Calculated properties

According to TM, Ta$_5$Pd (#123) has a DOS near E$_F$ (about ±0.2 eV) of 0.981 states/eV per atom.